(H3O)LiSO4 in Pna2_1 was studied in r²SCAN, where its bulk modulus K equals 35 GPa.

Within r²SCAN, HfPt9Ga2 in P4/mmm is found to have a bulk modulus K of 239 GPa.